DFT results

Calculations on WF6 adsorbed on AlN(10-10), with one NH2 on each top Al and one H on each top N (coverage 1.08 per nm², intact) with rev-vdW-DF2//r2SCAN+rVV10 (remark: not checked against measurements; at best metastable, as a reacted form is lower in r2SCAN+rVV10; a bond of the surface opens) yield an Ead (negative values indicate attraction to the surface) of -1.02 eV. With r2SCAN+rVV10//rev-vdW-DF2, we obtain for Al(dmap)Cl2 adsorbed on Al/Cu-terminated η2-CuAl(001) (axes b < c < a) (dmap: 1-dimethylamino-2-propoxide) (remark: the same calculation in rev-vdW-DF2 missed its lab check) an adsorption energy, with more negative values meaning stronger binding of -2.22 eV and a formation energy relative to Al(s), CH4(g), H2O(g), NH3(g), HCl(g) and H2(g) of -1.38 eV. Calculations on OH on clean amorphous Al2O3 (not dissociated, surface concentration 0.90E14 cm-2) with rev-vdW-DF2//r2SCAN+rVV10 (remark: not checked against measurements; one small patch, and a learned potential made the glass; a bond of the surface opens) yield an Ead (negative values indicate attraction to the surface) of -2.33 eV. With r2SCAN+rVV10, we obtain for AlEt3 adsorbed on hydroxylated bixbyite In2O3(111), with 3.4 bridging OH per nm² (coverage 0.56 per nm², intact) (remark: not checked against measurements; counts from the monomer, though the vapour can be largely dimers; at best metastable, as a reacted form is lower in r2SCAN+rVV10) an Ead (negative values indicate attraction to the surface) of -2.29 eV. With optB88-vdW//rev-vdW-DF2, we obtain for MoH2Cp2 adsorbed on Si-terminated tetragonal MoSi2(112) precovered with 7.3 H per nm² (1.65 nm² cell) (remark: the same calculation in rev-vdW-DF2 missed its lab check on clean surfaces; the surface itself rearranges) an adsorption energy, with more negative values meaning stronger binding of -1.44 eV. Calculations on Ge(100)-(2×1) with one SH and one H on each dimer (SH all on the same side of the row) and adsorbed BCl3 (not dissociated, surface concentration 0.78E14 cm-2) with RPBE-D3//r2SCAN+rVV10 (remark: not checked against measurements) yield an Ead (negative values indicate attraction to the surface) of -0.44 eV. With RPBE//rev-vdW-DF2, we obtain for CH3 adsorbate on the Si-terminated (011) surface of PtSi (axis setting b < a < c) precovered with 6.3 Cl atoms per nm² (in-plane cell area 1.58 nm²) (remark: the same calculation in rev-vdW-DF2 missed its lab check on clean surfaces; the surface itself rearranges) an adsorption energy, with more negative values meaning stronger binding of -1.04 eV and a ΔΔE_ads vs. clean surface (positive = weaker binding) of 1.62 eV. Calculations on the AlCl3/RhAl(110) adsorption system (Al/Rh-terminated, 15.8 Al/nm² preadsorbed) (in-plane cell area 1.01 nm²) with r2SCAN+rVV10//rev-vdW-DF2 (remark: the same calculation in rev-vdW-DF2 missed its lab check on clean surfaces; the surface itself rearranges) yield an adsorption energy, with more negative values meaning stronger binding of -1.79 eV. With rev-vdW-DF2, we obtain for 1,3-CHD* on Ru(0001) precovered with 2.9 PF3 nm⁻² (1.02 nm² cell, chd: 1,3-cyclohexadiene) (remark: this method missed its lab check on clean surfaces) an adsorption energy, with more negative values meaning stronger binding of -2.44 eV and a ΔΔE_ads vs. clean surface (positive = weaker binding) of 0.04 eV. With rev-vdW-DF2//r2SCAN+rVV10, we obtain for Hf(NMe2)4 adsorbed on fluorinated rutile SnO2(110), with 4.7 terminal F and 4.7 bridging F per nm² (not dissociated, surface concentration 0.78E14 cm-2) (remark: not checked against measurements; a lower structure may have been missed; depends on the slab's thickness; at best metastable, as a reacted form is lower in r2SCAN+rVV10) an Ead (negative values indicate attraction to the surface) of -3.20 eV. Calculations on surface-bound CH3CH(CH3)NCH2 on aluminum-terminated NiAl(100) with r2SCAN+rVV10//rev-vdW-DF2 (remark: the same calculation in rev-vdW-DF2 missed its lab check) yield an adsorption energy, with more negative values meaning stronger binding of -2.96 eV and a ΔEf (vs. CH4(g), NH3(g), H2(g)) of 1.75 eV. With ωB97M-V//r2SCAN+rVV10, we obtain for phenol adsorbed on bare monoclinic ZrO2(-111) (not dissociated, surface concentration 0.75E14 cm-2) (remark: at best metastable, as a reacted form is lower in r2SCAN+rVV10) an Ead (negative values indicate attraction to the surface) of -1.73 eV. With RPBE-D3//r2SCAN+rVV10, we obtain for OH on α-cristobalite SiO2(101) with 4.9 NH2/nm² (not dissociated, surface concentration 0.61E14 cm-2) (remark: not checked against measurements; the surface is metastable, as it has a lower form; at best metastable, as a reacted form is lower in r2SCAN+rVV10) an Ead (negative values indicate attraction to the surface) of -0.45 eV. Calculations on NH3 on the mixed aluminum/ruthenium-terminated RuAl (110) surface with rev-vdW-DF2 (remark: this method missed its lab check) yield an adsorption energy, with more negative values meaning stronger binding of -1.07 eV. Calculations on H2 adsorbed on Al/Cu-terminated θ-CuAl2(101) with r2SCAN+rVV10//rev-vdW-DF2 (remark: the same calculation in rev-vdW-DF2 missed its lab check) yield an adsorption energy, with more negative values meaning stronger binding of -0.04 eV. With r2SCAN+rVV10 in VASP, we obtain for pyridine adsorbed on GaN(10-10), with one F on each top Ga and one H on each top N (coverage 1.01 per nm², intact) (remark: not checked against measurements) an Ead (negative values indicate attraction to the surface) of -0.77 eV. Calculations on CH2CHCHCH2* on O-precovered Rh(211), 5.6 O nm⁻² (in-plane cell area 1.07 nm²) with r2SCAN+rVV10//rev-vdW-DF2 (remark: the same calculation in rev-vdW-DF2 missed its lab check on clean surfaces; the layer rearranges into a higher form than its reference, and a lower one may exist; the search may have missed a lower arrangement of the layer; the slab's lower magnetic state isn't used) yield an adsorption energy, with more negative values meaning stronger binding of -2.64 eV and a ΔΔE_ads vs. clean surface (positive = weaker binding) of 0.66 eV. With optB88-vdW//rev-vdW-DF2, we obtain for SiH2I2 on the Si-terminated (10-12) surface of TaSi2 precovered with 6.5 I/nm² (in-plane cell area 1.53 nm²) (remark: the same calculation in rev-vdW-DF2 missed its lab check on clean surfaces; the surface itself rearranges; an adsorbed state may be short-lived; it may split as it lands; the search may have missed a lower arrangement of the layer) an adsorption energy, with more negative values meaning stronger binding of -0.59 eV. With RPBE//rev-vdW-DF2, we obtain for N2H4 adsorbed on the (211) face of iridium after preadsorption of 1.6 C5H4CH3 groups per nm² (in-plane cell area 1.82 nm²) (remark: the same calculation in rev-vdW-DF2 missed its lab check on clean surfaces) an adsorption energy, with more negative values meaning stronger binding of -0.73 eV. With r2SCAN+rVV10//rev-vdW-DF2, we obtain for SiH2I2 on the Si-terminated (111) surface of NiSi2 precovered with 15.6 Ni/nm² (in-plane cell area 1.15 nm²) (remark: the same calculation in rev-vdW-DF2 missed its lab check on clean surfaces; an adsorbed state may be short-lived; it may split as it lands) an adsorption energy, with more negative values meaning stronger binding of -3.08 eV. With HSE06-D3//r2SCAN+rVV10, we obtain for WF6 adsorbed on unpassivated 4H-SiC(11-20) (not dissociated, surface concentration 0.93E14 cm-2) (remark: the same calculation in r2SCAN+rVV10 missed its lab check; partly dissociated, with a bond stretched by over 18%; the gap nearly closes, so it's sensitive to the cell and method; at best metastable, as a reacted form is lower in r2SCAN+rVV10) an Ead (negative values indicate attraction to the surface) of -2.81 eV. With rev-vdW-DF2, we obtain for Ti(N(CH3)2)2Cl2 adsorbed on Al-terminated γ-TiAl(110) precovered with 5.8 C2H5 per nm² (in-plane cell area 1.37 nm²) (remark: this method missed its lab check on clean surfaces; the surface itself rearranges; may include a further rebuilding of the surface) an adsorption energy, with more negative values meaning stronger binding of -0.57 eV. With rev-vdW-DF2, we obtain for SiH3N(CH3)2 adsorbate on the Si-terminated (011) surface of IrSi (axis setting b < a < c) precovered with 7.6 Cl atoms per nm² (in-plane cell area 1.57 nm²) (remark: this method missed its lab check on clean surfaces; it may split as it lands) an adsorption energy, with more negative values meaning stronger binding of -0.45 eV. With r2SCAN+rVV10//rev-vdW-DF2, we obtain for N2 adsorbed on Mo(110) precovered with 1.7 PhEt per nm² (1.75 nm² cell, PhEt: ethylbenzene) (remark: the same calculation in rev-vdW-DF2 missed its lab check on clean surfaces; the search may have missed a lower arrangement of the layer) an adsorption energy, with more negative values meaning stronger binding of -1.85 eV. With RPBE//rev-vdW-DF2, we obtain for adsorbed Si2Cl6 on NiSi(111) (mixed Ni/Si termination, PF3 precoverage 2.6 nm⁻²) (in-plane cell area 1.16 nm²) (remark: the same calculation in rev-vdW-DF2 missed its lab check on clean surfaces) an adsorption energy, with more negative values meaning stronger binding of 0.32 eV and a ΔΔE_ads vs. clean surface (positive = weaker binding) of -0.07 eV. Calculations on octafluorocyclobutane adsorbed on bare wurtzite ZnO(10-10) (not dissociated, surface concentration 0.75E14 cm-2) with HSE06-D3//r2SCAN+rVV10 (remark: not checked against measurements) yield an Ead (negative values indicate attraction to the surface) of -0.44 eV. Calculations on Si3H8 adsorbed on Si-terminated MnP-type RhSi(011) (axes b < a < c) precovered with 7.6 Cl per nm² (1.58 nm² cell) with RPBE//rev-vdW-DF2 (remark: the same calculation in rev-vdW-DF2 missed its lab check on clean surfaces; an adsorbed state may be short-lived) yield an adsorption energy, with more negative values meaning stronger binding of 0.20 eV. With rev-vdW-DF2, we obtain for adsorbed SiF4 on bare Cu(100) (not dissociated, surface concentration 0.99E14 cm-2) (remark: the same calculation in r2SCAN+rVV10 missed its lab check) an Ead (negative values indicate attraction to the surface) of -0.19 eV. With RPBE//rev-vdW-DF2, we obtain for SiHCl3 adsorbed on Ru/Si-terminated CsCl-type RuSi(110) precovered with 3.1 PF3 per nm² (in-plane cell area 0.97 nm²) (remark: the same calculation in rev-vdW-DF2 missed its lab check on clean surfaces) an adsorption energy, with more negative values meaning stronger binding of 0.32 eV. With rev-vdW-DF2, we obtain for MoI4 adsorbed on Si-terminated Mo3Si(110) precovered with 3.7 N(CH3)2 per nm² (1.35 nm² cell) (remark: this method missed its lab check on clean surfaces; the layer rearranges into a higher form than its reference, and a lower one may exist; the search may have missed a lower arrangement of the layer) an adsorption energy, with more negative values meaning stronger binding of -1.76 eV. Calculations on the SiCl4 adsorbate on the Si termination of TiSi2(111) (C54 structure) with an existing iodine adlayer of 5.9 atoms nm⁻² (in-plane cell area 1.36 nm²) with r2SCAN+rVV10//rev-vdW-DF2 (remark: the same calculation in rev-vdW-DF2 missed its lab check on clean surfaces; the layer has a lower arrangement that the search missed) yield an adsorption energy, with more negative values meaning stronger binding of -0.36 eV and a ΔΔE_ads vs. clean surface (positive = weaker binding) of 0.03 eV. Calculations on TaCl5 on an initially clean (110) surface of GaAs (not dissociated, surface concentration 0.74E14 cm-2) with RPBE-D3//r2SCAN+rVV10 (remark: the same calculation in r2SCAN+rVV10 missed its lab check) yield an Ead (negative values indicate attraction to the surface) of -1.37 eV.